Computed values

The V_{Ge}–H_{i} complex in quartz-type germanium dioxide (charge -3, atom: Ge with 5 O at 1.78 to 1.92 Å and 1 Ge at 2.69 Å, 1.9 Å from the defect) was studied in r²SCAN ΔSCF (remark: such values missed their lab check), where its final-state term of the Ge 2p CLS (referenced to the defect-free bulk) equals -0.09 eV.